Computed values

According to r2SCAN, monoclinic Mn₃WB₄ (Pm) has a density of 8.98 g/cm³, an energy above competing phases of 16 meV/atom, a cohesive energy of 5.74 eV/atom and a states at Fermi level of 0.23 per eV per atom. At the HSE06 level, bixbyite-type Zr₂ON₂ (Ibca) shows a theoretical least direct gap of 2.89 eV and a theoretical band gap with spin-orbit coupling of 2.73 eV. According to r2SCAN, rhombohedral Ba₂₄Nb₁₅O₆₄As (R3m) (non-spin-polarized) has a formation energy of -3.12 eV per atom. According to QSGW, tetragonal BeCd₃S₄ (I4̄2m) has a least direct gap by QSGW of 3.63 eV. According to r2SCAN, delta-V₂LiO₅ has a density of 3.16 g/cm³, an energy above competing phases of 37 meV/atom and a cohesive energy of 5.68 eV/atom. At the HSE06+MBD-FI (on r2SCAN+D4's structures) level, trigonal Zr(HPO₃)₂ (zirconium phosphite) (P3̄m1) (scheme: MBD-FI, parts: layers) shows an exfoliation energy in HSE06+MBD-FI of 14.3 meV/Å². At the r2SCAN+rVV10 level, monoclinic Ge₅TeSe₄ (Cm) shows a net magnetic moment of 0.00 μB per atom. At the evGW0 level, monoclinic Zn₂Cd₂Te₃Se (C2) shows a theoretical band gap of 2.10 eV. At the HSE06 level, tetragonal Zn₄RbP₃ (P4/mmm) shows a theoretical band gap of 0.99 eV. According to r2SCAN, without spin-orbit coupling, over all directions, α-PbO2-type germania has a mean electron effective mass of 0.25 electron masses. At the r2SCAN+rVV10 level, Sn2P2Se6 (Pc) shows a formation energy of -0.30 eV per atom. At the PBEsol level, Hf2Nb2C3 (C2/m) shows a shear modulus of 146 GPa and a Young's modulus of 358 GPa. According to r2SCAN+rVV10, tetragonal Sb₂OSe₂ (P4/nmm) has an exfoliation energy of 30.7 meV/Å², a depth of a free layer's highest filled level below the vacuum's of 4.54 eV, a net moment of a free layer of 0 μB per nm², a theoretical excess of a free layer's band gap over the crystal's of 0.00 eV and a step in the vacuum level across a free layer of 0.00 eV. At the r2SCAN level, tetragonal Ce₂SeS (P4/mmm) (remark: the magnetic order is undecided) shows a net magnetic moment of 0.00 μB per atom. At the HSE06 level, trigonal Mn₂BiO₆ (P3̄1m) shows a net magnetic moment of 0.00 μB per atom. According to r2SCAN, cubic ReGe₅₃ (F4̄3m) has a volume of 22.9 Å³ per atom.